DFT results

Task: estimate the r²SCAN + Boltzmann transport result for orthorhombic YCoGe$_2$ (space group Cmcm) (remark: this method missed its lab check).
Answer: a-axis phonon-limited resistivity at 373 K 22.5 μΩ-cm, electrical resistivity due to phonon scattering at 373 K, current along b 76.5 μΩ-cm, phonon-limited electrical resistivity along c at 373 K 18.0 μΩ-cm and directionally averaged electron-phonon resistivity at 373 K 26.5 μΩ-cm

Task: estimate the r²SCAN + Boltzmann transport result for orthorhombic Lu$_2$Ni$_2$Al (space group Immm) (remark: this method missed its lab check).
Answer: a-axis phonon-limited resistivity at 373 K 13.6 μΩ-cm, electrical resistivity due to phonon scattering at 373 K, current along b 56.9 μΩ-cm, phonon-limited electrical resistivity along c at 373 K 29.1 μΩ-cm and directionally averaged electron-phonon resistivity at 373 K 23.9 μΩ-cm

Task: estimate the r²SCAN + spin-orbit coupling + Boltzmann transport result for tetragonal LaCu$_2$Si$_2$ (space group I4/mmm) (remark: the same calculation in r2SCAN missed its lab check).
Answer: a-axis phonon-limited resistivity at 373 K 17.0 μΩ-cm, phonon-limited electrical resistivity along c at 373 K 16.0 μΩ-cm and directionally averaged electron-phonon resistivity at 373 K 16.6 μΩ-cm

Task: estimate the PBEsol + Boltzmann transport result for delafossite CoPtO$_2$ (remark: the same calculation in r2SCAN missed its lab check; may not be converged).
Answer: a-axis phonon-limited resistivity at 373 K 3.29 μΩ-cm, phonon-limited electrical resistivity along c at 373 K 1840 μΩ-cm and directionally averaged electron-phonon resistivity at 373 K 4.93 μΩ-cm

Q: What does RPBE + Boltzmann transport give for orthorhombic HfAu$_3$ (space group Pmmn) (axes labelled so that a is shorter than b) (remark: the same calculation in r2SCAN missed its lab check)?
A: The a-axis phonon-limited resistivity at 373 K is 31.1 μΩ-cm, the electrical resistivity due to phonon scattering at 373 K, current along b is 20.0 μΩ-cm, the phonon-limited electrical resistivity along c at 373 K is 45.9 μΩ-cm and the directionally averaged electron-phonon resistivity at 373 K is 28.9 μΩ-cm.